1. intermetallic PdAu3, (111) film, thickness ~9 Å, Cd replacing the outermost Au atoms: DFT-LDA work function 4.81 eV
2. FeCo4 [I4/mmm], (110) surface, 5.3 Å film: GGA-PBE work function 4.59 eV
3. orthorhombic nickel monosilicide [Pnma], (100) face, thickness t = 5.2 Å: r²SCAN work function 5.02 eV; vs measured: NiSi (Pnma): work function 4.82 eV
4. orthorhombic tungsten titanium oxide (WTiO4) [Cmmm], (010) face, thickness t = 10.3 Å: r²SCAN work function 4.55 eV
5. orthorhombic BrCoS [Pmmn], sheet, 1 layer thick: vdW-DF-cx work function 5.76 eV
6. intermetallic MnPt3, (111) film, thickness ~9 Å, Ta replacing the outermost Mn atoms: GGA-PBEsol work function 5.55 eV
7. orthorhombic zirconium platinum silicide (ZrPtSi) [Pnma], (010) face, thickness t = 5.9 Å: SCAN work function 4.55 eV
8. rutile WO2 [P42/mnm], (001) surface, 6.8 Å film: WC work function 4.10 eV; vs measured: WO2 (P21/c): work function 4.95 eV